ScGaO3 (R-3c, rhombohedral) was studied in MS0, where its hole effective mass (harmonic mean over directions) equals 1.241 mₑ.
Lu2GaAl2N5 (I-4m2) was studied in revTPSS, where its hole effective mass (harmonic mean over directions) equals 1.180 mₑ.
Cu2MgSiSeTe3 (Cm) was studied in BLYP, where its hole effective mass (harmonic mean over directions) equals 0.274 mₑ.
Al5P2AsBi2 (C2, monoclinic) was studied in PBEsol, where its hole effective mass (harmonic mean over directions) equals 0.220 mₑ, its isotropic shear modulus μ (Hill approximation) equals 33.80 GPa, its aggregate Young's modulus Y (VRH) equals 86.13 GPa, its Poisson's ratio (Hill) equals 0.274 and its speed of sound (longitudinal, polycrystalline) equals 4.855 km s⁻¹.
Lu2AlInO6 (P21/c, monoclinic) was studied in r2SCAN (remark: doubtful), where its hole effective mass (harmonic mean over directions) equals 2.621 mₑ.
La5LiS8 (I-4, tetragonal) was studied in SCAN (remark: doubtful), where its hole effective mass (harmonic mean over directions) equals 1.013 mₑ.
Within revTPSS, PbAl2S4 (I422) is found to have a hole effective mass (harmonic mean over directions) of 1.053 mₑ.
Within AM05, AgTlGeBr6 (P312, trigonal) is found to have a hole effective mass (harmonic mean over directions) of 0.949 mₑ.
Pb4S2SeTe (P4mm, tetragonal) was studied in r2SCAN, where its hole effective mass (harmonic mean over directions) equals 0.346 mₑ.
Within r2SCAN, Sn2HfSiO8 (Imm2) is found to have a hole effective mass (harmonic mean over directions) of 1.562 mₑ.
Zn5STe4 (I-4) was studied in r2SCAN+rVV10, where its hole effective mass (harmonic mean over directions) equals 0.282 mₑ.
Cs6H4IBr (C2/m, monoclinic) was studied in PBEsol (remark: doubtful), where its hole effective mass (harmonic mean over directions) equals 1.193 mₑ.